Compound  Space group  System  Functional  Remark  Thermopower at 900 K for a doping level of 1e+18 cm⁻³ [μV/K]  Thermopower at 900 K for a doping level of 1e+19 cm⁻³ [μV/K]  Thermopower at 900 K for a doping level of 1e+20 cm⁻³ [μV/K]  Thermopower at 900 K for a doping level of 1e+21 cm⁻³ [μV/K]
scandium carbodiimide  R-3c  electron carriers  HSE06+SOC  -  -846  -648  -450  -252
BaAg2O4  I4_1/a  holes  r2SCAN+SOC  The undoped crystal's own electrons and holes change the coefficient by 10 μV/K or more up to 10¹⁹ per cm³ at 900 K, and the second set's often at heavier doping and lower temperature too. Those values hang on the gap, and on giving electrons and holes the same relaxation time. r2SCAN usually makes a gap too narrow. HSE06 gives these bands a gap of 2.45 eV; The holes are so heavy that they may hop rather than move in bands, which the calculation assumes  450  683  500  302
Na14Cd2O9  P-3  holes  r2SCAN+SOC  The holes are so heavy that they may hop rather than move in bands, which the calculation assumes  944  747  548  350
Sr7Hf(BO3)6  R-3  electron carriers  r2SCAN+SOC  -  -603  -405  -215  -62